Mo5Ta2 in R-3m, (10-11)-oriented surface, d_slab = 3.8 Å; HSE; computed band gap E_g 0.00 eV
Al2La2Pd in C2/m, (001)-oriented surface, d_slab = 9.2 Å; r²SCAN+SOC; computed band gap E_g 0.00 eV